Simulation summary

Crystal & Case & Method & Remark & Mean energy of the lowest V d resonance in the minority spin channel of the conduction band relative to the VBM [eV] & Bottom edge of the lowest V d level (minority spin) in the CB relative to the VBM [eV] & top of the lowest V d level for minority spin inside the conduction band, VBM-referenced [eV] & Filling of the lowest minority-spin V d level in the conduction band [%] & V weight of the lowest minority-spin V d level in the conduction band [%] \\
\hline
P-3m1 HfS₂ doped with 1.7×10^21 cm^-3 V on Hf sites (11.1% substitution) & non-SOC calculation, bulk layered phase, ordered array of charge-neutral dopants, undoped lattice constants from r2SCAN+rVV10 & HSE06 on r2SCAN+rVV10 geometries & not checked against measurements & 2.16 & 2.11 & 2.26 & 0.0 & 63 \\